DFT results

| formula | symmetry | functional | formation energy [eV per atom] | measured |
|---|---|---|---|---|
| Li4Ni3Ti3Nb2O16 | P1 | r²SCAN+U | -2.59 | - |
| monoclinic BaSi₂O₅ | - | DFT (r2SCAN) | -3.17 | BaSi2O5 (Pnma): formation enthalpy -585.5 kcal/mol (298 K) |
| Cu₄Se₅S | Pmmn | DFT (r2SCAN) | -0.11 | - |
| intermetallic Ti₂Ga₃Al | Cmmm | DFT (r2SCAN) | -0.48 | - |
| ScPdBC | P4/nmm | DFT (r2SCAN) | -0.53 | - |
| Cd4BeTe5 | I-4 | r²SCAN+rVV10 | -0.50 | - |
| zirconium vanadium oxide (ZrVO₄) | C2/m | r²SCAN+U | -3.10 | - |
| Ag₂CdSiTe₃S | Cm | HSE06+D3 | -0.25 | - |
| monoclinic AlNbO₄ | - | DFT (r2SCAN) | -3.10 | - |
| Zr₅SiSb₃ | P6₃/mcm | DFT (r2SCAN) | -0.89 | - |
| CaMoO3 | Pnma | r²SCAN+U | -2.63 | formation enthalpy -1238 kJ/mol, or -2.566 eV/atom |
| melilite-type Ba₂CoGe₂O₇ | - | r²SCAN+U+rVV10 | -2.37 | - |
| intermetallic MgTi₃Co₄ | Im3̄m | DFT (r2SCAN) | -0.27 | - |
| intermetallic Pr₃Sn₅ | Cmcm | DFT (r2SCAN) | -0.73 | - |
| indium tin bromide (InSn₂Br₅) | I4/mcm | r²SCAN+rVV10 | -0.81 | - |
| gallium chromium selenide (GaCrSe₃) | Pnma | DFT (r2SCAN) | -0.80 | - |
| hemusite (Cu₆SnMoS₈) | - | DFT (r2SCAN) | -0.50 | - |
| intermetallic Rb₂Mg₅Ga₃ | I4/mmm | DFT (r2SCAN) | -0.09 | - |
| magnesium zinc selenide (MgZn₄Se₅) | Cmc2₁ | DFT (r2SCAN) | -0.96 | - |
| Bi₂GeO₅ | Cmc2₁ | hybrid DFT (HSE06) | -1.38 | - |
| intermetallic CeNiAl | P6̄2m | DFT (r2SCAN) | -0.55 | - |
| Sc₃Sb₂Se | P3̄m1 | r²SCAN+rVV10 | -1.36 | - |
| neodymium iridium boride (NdIr₂B₂) | Fddd | DFT (r2SCAN) | -0.83 | - |
| copper telluride (Cu₂Te) | P3̄m1 | hybrid DFT (HSE06) | -0.18 | Cu2Te (phase not stated): formation enthalpy -10 kcal/mol (298 K) |